Simulation summary

[N12] CrTiSi3C5 [P3m1], (0001) in-plane biaxial strain of +1%: lowest optical phonon at the zone centre (negative if imaginary) = 87.77 cm⁻¹